First-principles data

[RPBE] pseudomorphic V on bare cubic TaN(100) (remark: the same calculation in r2SCAN+rVV10 missed its lab check on wetting; depends on the slab's thickness, as the crystal is unstable; a layer relaxed to another structure in this method; includes a change of the substrate itself; a soft, vacancy-free slab, unlike the real crystal): differential formation energy per atom of monolayer 2 (reference: unstrained bulk metal) = -0.52 eV